The reaction F* + H* → HF(g) (recombinative desorption) at two top atoms that face each other across a trough (Si-F and Si-H) on otherwise H-covered Si(110) (1.25 nm² cell) was studied in HSE06-D3(BJ)//r²SCAN+rVV10 (remark: r2SCAN+rVV10 missed its lab check on barriers; a spin crossing wasn't calculated; no saddle was found), where its reaction barrier equals 3.15 eV and its overall kinetic barrier for reaction and desorption (largest cumulative climb between any state and a later one) equals 3.17 eV. Within HSE06-D3(BJ)//r²SCAN+rVV10, the etch step (*O)SiF3 + Cl2(g) → *OCl + SiClF3(g) (Cl2 breaking the last Si-O back bond; once the site has reacted with 2 HF) on α-cristobalite SiO2(101) with 4.9 NH2 per nm² (1.63 nm² cell) (remark: r2SCAN+rVV10 missed its lab check on barriers; a lower path may exist; the surface is metastable, as it has a lower form) is found to have a forward barrier from the adsorbed state of 3.35 eV, a barrier height relative to the separated reactants of 2.95 eV and a transition-state energy relative to the adsorbed products of 1.71 eV. The etch step (*N)3Si(NH2) + HCl(g) → (*N)3SiCl + NH3(g) (HCl replacing NH2) on amorphous Si3N4 substrate covered with NH2 at 4.3 per nm² and NH at 4.3 per nm² (at the Si atom initially coordinated to four N atoms at 1.72, 1.75, 1.77 and 1.77 Å, breaking the 1.72 Å bond, 1.16 nm² supercell) was studied in r²SCAN+rVV10 (remark: this method missed its lab check on barriers; a higher saddle may lie on the way; its edge-sharing tetrahedra may be unusually reactive; one patch of a glass that a learned potential made; one site of one small amorphous model; the saddle covers only a later part of the step; the surface is metastable, as it has a lower form), where its forward barrier from the adsorbed state equals 1.81 eV and its barrier height relative to the separated reactants equals 0.45 eV.